DFT results

amorphous In-Ga-Zn oxide (In:Ga:Zn = 2:1:3), Zn atom (bonded to 4 O at 1.86 to 2.05 Å), defect-free, quenched sample 4; r²SCAN (remark: such values missed their lab check; a learned potential made the glass); zinc-67 quadrupolar coupling C_Q: 26.3 MHz; η (EFG): 0.55
amorphous InGaZnO_x (In/Ga/Zn molar ratio 3/2/1), Zn atom (bonded to 4 O; 2.50 Å from the defect) at interstitial H (charge +1; as a hydroxyl; nearest metals Zn at 2.4 Å, In at 2.5 Å, Zn at 2.5 Å, Ga at 2.6 Å and Zn at 2.7 Å); HSE06 on r2SCAN geometries (remark: such values missed their lab check; a learned potential made the glass); zinc-67 quadrupolar coupling C_Q: 30.5 MHz